compound & symmetry & functional & remark & ΔE$_{mix}$ vs. I4mm BaGa$_3$In and I4mm BaSi$_3$In [meV per atom] \\
\hline
BaGa2SiIn & Fmm2 & WC & doubtful: it includes the strain energy of another functional's geometry & -13.36 \\